Computed values

crystal & symmetry & system & method & result & expt. \\
\hline
P$_2$S$_3$ (diphosphorus trisulfide) & P2$_1$/c & (010) face & r2SCAN+rVV10 & surface energy σ 0.15 J/m^2 & - \\
Mg$_2$CdTe$_3$ (magnesium cadmium telluride) & Cc & - & r2SCAN with independent particles and G0W0's gap, at 589 nm & birefringence at 589 nm (if below the direct band gap) 0.009; refractive index at 589 nm (for photon energies below the direct gap) 2.43 & - \\
grossular (Ca$_3$Al$_2$Si$_3$O$_{12}$) & - & - & HSE06 & magnetization M 0.00 μ_B/atom & - \\
Li$_2$Mn$_3$O$_7$ (lithium manganese oxide) & P$\bar{1}$ & - & r2SCAN & formation energy from the elements -2.13 eV/atom & - \\
Zr3MnOs2 & P4/mmm & gap: HSE06, wavelength: 193, period: 100, width: 30, height: 150 & r2SCAN, with independent particles & refractive index n of the film at 193 nm 1.55; extinction coefficient k of the film at 193 nm 2.77 & - \\
Rb$_3$Ta(O$_2$)$_4$ (rubidium tetraperoxotantalate) & I$\bar{4}$2m & - & HSE06 & formation energy from the elements -1.43 eV/atom & - \\
PrAgZn intermetallic & Imm2 & - & r2SCAN & minimum over directions of the r2SCAN phonon-limited resistivity ρ at 300 K 47.49 μΩ cm & - \\
CuInGeSe$_4$ & I$\bar{4}$ & - & HSE06 & theoretical VBM–CBM gap 1.73 eV & CuInGeSe4 (tetragonal): band gap 1.26 eV \\